Calculated properties

- BiAl3Te6 (P-31m): r²SCAN+rVV10 net moment 0.0 μB/atom
- LaMnSb2 (P4/nmm), v_{Mn} (q = 0) defect, Mn-rich chemical potentials: r²SCAN defect formation energy 0.4 eV
- Li3Al3Sb2Te2Br2 (P-4m2): a fit to the RPA's screening (on r²SCAN's bands) inverse range of the screening 1.11 Å⁻¹
- Cs2AuF (Pnma): DD-RSH-CAM with spin-orbit coupling calculated band gap 4.1 eV
- B3C2N5 (P3m1): r²SCAN+rVV10 shear modulus 155 GPa, Young's modulus 374 GPa
- Na8OS3 (I4/mmm): SCAN volume 20 Å³/atom
- Na4Al3Ge3O12(NO2) (P-4): r²SCAN density 2.81 g/cm³, energy above competing phases 17 meV/atom, cohesive energy 5.05 eV/atom
- ordered In0.5Ga0.5Te (Pnma): r²SCAN+rVV10 energy of formation -0.4 eV/atom
- Li2Ba2CdTe2SeF2 (010) surface (Imm2): r²SCAN surface energy 0.5 J/m2
- Ca3Ta4O12F2 (R-3m): r²SCAN density 6.30 g/cm³, energy above competing phases 21 meV/atom, cohesive energy 6.93 eV/atom
- ordered Mg0.5Hg0.5Te (11-20) surface (R3m): r²SCAN+rVV10 surface energy 0.4 J/m2
- Li5NiCo3Si3O12 (Pc): r²SCAN+U net moment 0.0 μB/atom